Calculated properties

PbAl2ZrO6 (R32) | DFT-LDA | calculated E_g^dir: 2.861 eV
C2H2Cl4 (P21/c), under 1.5 GPa | GW (G0W0 from r2SCAN) | calculated E_g^dir: 8.222 eV
Al2SeSCl2 (Pm), +2.4% uniaxial strain parallel to [010] | HSE06+D3 | calculated E_g^dir: 4.572 eV | median photon energy of the optical transitions: 8.837 eV | E_strained − E_unstrained: 3.269 meV atom⁻¹ | applied uniaxial stress (σ > 0 for tension): 1.692 GPa
Ga2AlSb3 (Cm) | DFT-LDA (remark: doubtful: the gap is so narrow that the bands may be crossed or inverted) | calculated E_g^dir: 0.117 eV
MgCd2HgSe4 (P3m1) | TM | calculated E_g^dir: 0.577 eV
wurtzite-derived Mg2PN3 | PBEsol+D3 | calculated E_g^dir: 4.364 eV
CdI2-type hafnium disulphide | r2SCAN+D3(BJ) | calculated E_g^dir: 2.234 eV
C2H12B2N2 (P21/c), under 4 GPa | HSE06+D3 | calculated E_g^dir: 7.981 eV
α-tungstic oxide (P4/nmm), shear strain of +1.5% between the [001] and [100] directions | HSE06 hybrid DFT | calculated E_g^dir: 1.730 eV | E_strained − E_unstrained: 0.630 meV atom⁻¹ | τ: 0.943 GPa; vs measured: unstrained WO3 (P21/c): smallest direct gap 3.5 eV (direct optical gap, photoelectrochemical)
SrCuInS3 (Cmcm), -1.5% uniaxial strain parallel to [001] | HSE06 hybrid DFT | calculated E_g^dir: 1.598 eV
CoAsO4 (P2/m) | r2SCAN+rVV10 | calculated E_g^dir: 1.917 eV
Y4SiO8 (C2/m), under 3 GPa | HSE06@PBE | calculated E_g^dir: 5.365 eV
Ba5SSe4 (Immm) | HSE06 hybrid DFT | calculated E_g^dir: 2.957 eV
zinc-blende strontia | B3PW91 | calculated E_g^dir: 5.072 eV | VRH shear modulus G: 16.32 GPa | E_VRH: 45.09 GPa | energy relative to the rock-salt phase: 163.5 meV atom⁻¹ | shear sound speed (polycrystalline): 2.043 km s⁻¹ | θ_D from elastic constants: 245.1 K; vs measured: SrO (Fm-3m): Young's modulus 142.3 GPa (300 K, Hill average of single-crystal elastic constants); SrO (phase not stated): smallest direct gap 5.79 eV (2 K, at X); SrO (rock salt, Fm-3m): shear modulus 59.1 GPa (single crystal, 298 K, Hill average from single-crystal constants, ultrasonic pulse), transverse speed of sound 3.43 km/s (single crystal, 300 K, Hill average from single-crystal constants, ultrasonic pulse), Debye temperature 446 K (calorimetric, from very high temperature heat capacity)
CsAlAsH (P3m1) | DD-r2SCANH | calculated E_g^dir: 3.229 eV
C4H8N3O4P (P1), at 4.5 GPa | HSE06+D3 | calculated E_g^dir: 4.433 eV